the third intermediate in the aqueous cleavage of the Si-N bond of Si(NH2)2(OH)-NHSiH3 (a cluster model of silicon nitride) by acid hydrolysis with H3O⁺, 2 further explicit waters, etchant at 1 mol/L, associative path; at this point: adduct | ωB97M-V/SMD//B3LYP-D4 | Si-N Wiberg bond order (bond to the leaving group) 0.69 | intrinsic atomic orbital charge on the central Si 1.77 e | intrinsic atomic orbital charge on the leaving N -1.20 e
first transition state in the aqueous cleavage of the Si-N bond of SiF₃-NHSiH₃ (a cluster model of silicon nitride) by water, 6 further explicit waters, in pure water, associative path; at this point: Si-O forms and H transfer | ωB97M-V/SMD//B3LYP-D4 (remark: the vibrations don't confirm a saddle) | Si-N Wiberg bond order (bond to the leaving group) 0.87 | intrinsic atomic orbital charge on the central Si 2.07 e | intrinsic atomic orbital charge on the leaving N -1.22 e
the first intermediate in the aqueous cleavage of the Si-N bond of SiF3-NHSi(OH)3 (a cluster model of silicon nitride) by H3PO4, 3 further explicit waters, etchant at 1 mol/L, associative path; at this point: adduct | ωB97M-V/SMD//B3LYP-D4 | Si-N Wiberg bond order (bond to the leaving group) 0.78 | intrinsic atomic orbital charge on the central Si 1.98 e | intrinsic atomic orbital charge on the leaving N -1.22 e | Si-O Wiberg bond order (new bond) 0.44
aqueous first transition state for Si-N bond cleavage of Si(OH)₃-NHSi(NH₂)₃, a Si3N4 cluster, by HF plus H₃O⁺, 3 further explicit waters, etchant at 1 mol/L, its parts already together, associative path; at this point: Si-F forms | ωB97M-V/SMD//B3LYP-D4 | Si-N Wiberg bond order (bond to the leaving group) 0.69 | intrinsic atomic orbital charge on the central Si 1.89 e | intrinsic atomic orbital charge on the leaving N -1.19 e | Si-F Wiberg bond order (forming bond) 0.19
third transition state in the aqueous cleavage of the Si-N bond of SiCl(OH)2-NHSiH3 (a cluster model of nitride with leftover Cl) by two HF, 3 further explicit waters, etchant at 1 mol/L, its parts already together, associative path; at this point: Si-N breaks | ωB97M-V/SMD//B3LYP-D4 | Si-N Wiberg bond order (bond to the leaving group) 0.13 | intrinsic atomic orbital charge on the central Si 1.80 e | intrinsic atomic orbital charge on the leaving N -1.00 e
second intermediate that forms as NH₃ cleaves the Si–N bond of an aqueous Si(NHSiH₃)₃-NH₂ cluster representing silicon nitride, 3 further explicit waters, etchant at 1 mol/L, associative path; at this point: adduct | ωB97M-V/SMD//B3LYP-D4 | Si-N Wiberg bond order (bond to the leaving group) 0.35 | intrinsic atomic orbital charge on the central Si 1.71 e | intrinsic atomic orbital charge on the leaving N -0.77 e | Si-O Wiberg bond order (new bond) 0.67
second TS of Si-N bond scission by the HF₂⁻ ion in aqueous solution (Si(NH₂)₂(OH)-NHSiH₃ cluster model of silicon nitride), 1 further explicit water, etchant at 1 mol/L, associative path; at this point: H transfer | ωB97M-V/SMD//B3LYP-D4 | Si-N Wiberg bond order (bond to the leaving group) 0.61 | intrinsic atomic orbital charge on the central Si 1.79 e | intrinsic atomic orbital charge on the leaving N -1.13 e
fourth transition state in the aqueous cleavage of the Si-N bond of Si(OH)3-NHSiH3 (a cluster model of silicon nitride) by F⁻, 6 further explicit waters, etchant at 1 mol/L, associative path; at this point: Si-N breaks | ωB97M-V/SMD//B3LYP-D4 | Si-N Wiberg bond order (bond to the leaving group) 0.22 | intrinsic atomic orbital charge on the central Si 1.87 e | intrinsic atomic orbital charge on the leaving N -0.96 e